Calculated properties

the Ba-Rh-Zn compound BaRh2Zn2 (I4/mmm) was studied in DFT-LDA, where its density of states within about 0.2 eV of the Fermi level equals 0.433 states/eV per atom.

The (110) surface of Au4Cu (I4/mmm) (8.1 Å film) was studied in HSE, where its density of states within about 0.2 eV of the Fermi level equals 0.261 states/eV per atom.

Within GGA-PBEsol, the Nb-W-Mo compound Nb2W2Mo3 (C2/m) is found to have a density of states within about 0.2 eV of the Fermi level of 0.498 states/eV per atom.

Within SCAN+rVV10, the (101) surface of Ti-Mo-Al compound Ti3Mo2Al (P4/mmm) (12.1-Å-thick slab) is found to have a density of states within about 0.2 eV of the Fermi level of 1.000 states/eV per atom.

Within HSE, the (100) surface of FeRhCu2 (I-4m2) (5.5 Å film) is found to have a density of states within about 0.2 eV of the Fermi level of 0.290 states/eV per atom, a spin polarisation near the Fermi level of -12.63 % and a largest spin moment on one atom of 3.631 μB.

Within SG4, vanadium germanide (V5Ge) (Cmmm) is found to have a density of states within about 0.2 eV of the Fermi level of 0.940 states/eV per atom.

The (0001) surface of Pt-Ag compound Pt4Ag (R-3m) (11.6-Å-thick slab) was studied in r²SCAN, where its density of states within about 0.2 eV of the Fermi level equals 1.563 states/eV per atom.

Within r²SCAN, the Mn-Ir compound MnIr4 (I4/m) (remark: not the ground state) is found to have a density of states within about 0.2 eV of the Fermi level of 0.759 states/eV per atom, a spin polarisation near the Fermi level of 29.31 % and a largest spin moment on one atom of 3.637 μB.

Within GGA-PBEsol, the (0001) surface of D024 Pt3Ti (P63/mmc) (11.2-Å-thick slab) is found to have a density of states within about 0.2 eV of the Fermi level of 0.567 states/eV per atom.

Within r²SCAN, the Ir-Pt compound IrPt3 (P4/nmm) is found to have a density of states within about 0.2 eV of the Fermi level of 1.386 states/eV per atom.

Within vdW-DF-cx, the (100) surface of CCr2Sc2Si2 (C2/m) (4.2-Å-thick slab) is found to have a density of states within about 0.2 eV of the Fermi level of 0.745 states/eV per atom, a spin polarisation near the Fermi level of 24.67 % and a largest spin moment on one atom of 2.980 μB.

The (110) surface of Ru-Pd-Ga compound RuPdGa2 (P4/mmm) (4.3-Å-thick slab) was studied in DFT-LDA (remark: doubtful), where its density of states within about 0.2 eV of the Fermi level equals 0.876 states/eV per atom.

The (110) surface of Ti3Ru (P4/mmm) (6.4 Å film) was studied in WC, where its density of states within about 0.2 eV of the Fermi level equals 1.117 states/eV per atom.

The (0001) surface of EuHg3 (P63/mmc) (5.0 Å film) was studied in HSE (remark: not the ground state), where its density of states within about 0.2 eV of the Fermi level equals 0.608 states/eV per atom and its largest spin moment on one atom equals 7.031 μB.

Within r²SCAN+SOC, the (100) surface of Th-Zn compound ThZn4 (I4/mmm) (4.2-Å-thick slab) (remark: doubtful) is found to have a density of states within about 0.2 eV of the Fermi level of 0.656 states/eV per atom.

The (010) surface of AsPd2Te (P21/c) (9.7-Å-thick slab) was studied in HSE, where its density of states within about 0.2 eV of the Fermi level equals 0.403 states/eV per atom.